First-principles data

[rev-vdW-DF2] CoPtPdCu in P4mm, no. 99, spins 120° spiral: density of states within about 0.4 eV of the Fermi level = 1.234 states/eV per atom, largest spin moment on one atom = 1.744 μB, energy relative to the parallel start = 209.4 meV per Co atom
[LDA] ordered HfFeIrIn₀.₅Ga₀.₅ in P4̄m2, no. 115, on the lattice of Hf2Fe2Ir2AlGa: density of states within about 0.4 eV of the Fermi level = 0.367 states/eV per atom
[r²SCAN] Fe₃PdPtNi₇ in Pmmm, no. 47: density of states within about 0.4 eV of the Fermi level = 0.657 states/eV per atom, spin polarisation near the Fermi level = -53.94 %, shear modulus (Hill average) = 98.10 GPa, Young's modulus (Hill average) = 254.7 GPa, largest spin moment on one atom = 3.334 μB, Poisson's ratio (Hill average) = 0.298
[r²SCAN] Hf₂Ta₃Si₄ in P2₁/c, no. 14: density of states within about 0.4 eV of the Fermi level = 0.317 states/eV per atom
[N12] Ru₂PdNiSiGe₃ in P1, no. 1, P1 order with 50% unlike pairs: density of states within about 0.4 eV of the Fermi level = 0.391 states/eV per atom
[PBEsol] Nb3GeO6 in P6322, +0.8% biaxial strain in the (0001) plane: density of states within about 0.4 eV of the Fermi level = 0.438 states/eV per atom, energy relative to the unstrained cell = 2.181 meV/atom, mean in-plane stress, positive in tension = 3.480 GPa
[r²SCAN] LiTaO₂ in P3m1, no. 156, P3m1 order with 25% unlike pairs: density of states within about 0.4 eV of the Fermi level = 0.280 states/eV per atom, energy relative to the P63/mmc order = 589.1 meV/atom
[PBEsol+SOC] Fe3Se3S in R-3m: density of states within about 0.4 eV of the Fermi level = 1.428 states/eV per atom, largest spin moment on one atom = 2.555 μB, largest orbital moment on one atom, in size = 0.156 μB
[r2SCAN+rVV10] TiMo₃Se₂Te₆ in P3m1, no. 156, -1.5% biaxial strain in the (0001) plane, other dimensions held: density of states within about 0.4 eV of the Fermi level = 0.275 states/eV per atom, energy relative to the unstrained cell = 6.325 meV/atom, mean in-plane stress, positive in tension = -2.567 GPa
[PBEsol] Tl₂CuMnCl₆ in C2/m, no. 12, spins up-up-down: density of states within about 0.4 eV of the Fermi level = 0.170 states/eV per atom, spin polarisation near the Fermi level = 24.67 %, largest spin moment on one atom = 3.728 μB
[LDA] CuPdAu₇ in P312, no. 149: density of states within about 0.4 eV of the Fermi level = 0.321 states/eV per atom
[PBEsol] In8N3As4P in P3m1: density of states within about 0.4 eV of the Fermi level = 0.131 states/eV per atom
[rVV10] SnVPt₂Se₈ in P2/m, no. 10: density of states within about 0.4 eV of the Fermi level = 0.389 states/eV per atom, spin polarisation near the Fermi level = 45.02 %, largest spin moment on one atom = 1.438 μB
[PBEsol] Pd4Tl3 in R-3: density of states within about 0.4 eV of the Fermi level = 0.388 states/eV per atom, shear modulus (Hill average) = 24.30 GPa, Young's modulus (Hill average) = 67.89 GPa, elastic constant C11 = 154.4 GPa, elastic constant C12 = 110.6 GPa, elastic constant C13 = 65.40 GPa
[HSE06] InBi₂Se₄ in Pbam, no. 55, on the lattice of InBi2S4: density of states within about 0.4 eV of the Fermi level = 0.317 states/eV per atom
[PBEsol] ordered YTi₀.₅Hf₁.₅Ir₃ in Immm, no. 71: density of states within about 0.4 eV of the Fermi level = 0.681 states/eV per atom
[PBEsol] Ru2Co3Si10 in R-3m, at 10 GPa: density of states within about 0.4 eV of the Fermi level = 0.369 states/eV per atom
[MS0] GdSn₃ in P4/mmm, no. 123, -0.5% uniaxial strain along [110]: density of states within about 0.4 eV of the Fermi level = 0.502 states/eV per atom, largest spin moment on one atom = 6.920 μB
[PBEsol] Ni₁₀HgAu in C2/m, no. 12: density of states within about 0.4 eV of the Fermi level = 1.499 states/eV per atom, spin polarisation near the Fermi level = -56.51 %, largest spin moment on one atom = 0.571 μB
[r²SCAN] ordered VRhAs₀.₇₅P₀.₂₅ in Pm, no. 6: density of states within about 0.4 eV of the Fermi level = 0.558 states/eV per atom, spin polarisation near the Fermi level = 30.20 %, largest spin moment on one atom = 1.272 μB
[HSE06] CoAuAg4Sn6 in P-3m1: density of states within about 0.4 eV of the Fermi level = 0.340 states/eV per atom
[TASK] Sn9Si7 in P3m1, +0.75% biaxial strain in the (0001) plane: density of states within about 0.4 eV of the Fermi level = 0.101 states/eV per atom
[HSE06] BeCu₂PbSe₄ in Ama2, no. 40: density of states within about 0.4 eV of the Fermi level = 0.187 states/eV per atom
[MS2] YFeSi in Pnma, no. 62: density of states within about 0.4 eV of the Fermi level = 0.967 states/eV per atom
[rev-vdW-DF2] Hf4ZrS8Te2 in C2/m, at 0.5 GPa: density of states within about 0.4 eV of the Fermi level = 0.201 states/eV per atom
[r²SCAN] La₆CuAgAl₆Si₄ in P6̄2m, no. 189: density of states within about 0.4 eV of the Fermi level = 0.442 states/eV per atom
[BEEF-vdW] FeAu₂In in Pmmm, no. 47, -1.5% uniaxial strain along [100]: density of states within about 0.4 eV of the Fermi level = 0.597 states/eV per atom, largest spin moment on one atom = 2.588 μB
[PBEsol] Ba₄TeSI₂ in P2/m, no. 10: density of states within about 0.4 eV of the Fermi level = 0.455 states/eV per atom
[HSE06] Sr₃LiPd₃ in Cmcm, no. 63: density of states within about 0.4 eV of the Fermi level = 0.351 states/eV per atom
[PBEsol] InGa6As5Bi2 in Imm2, +1.5% biaxial strain in the (001) plane: density of states within about 0.4 eV of the Fermi level = 0.096 states/eV per atom, energy relative to the unstrained cell = 2.598 meV/atom, mean in-plane stress, positive in tension = 1.135 GPa
[LAK] CuRh₅Al₉ in R3, no. 146: density of states within about 0.4 eV of the Fermi level = 0.411 states/eV per atom
[TPSS] Pd₄NiAgSn₂ in P4/nmm, no. 129: density of states within about 0.4 eV of the Fermi level = 0.565 states/eV per atom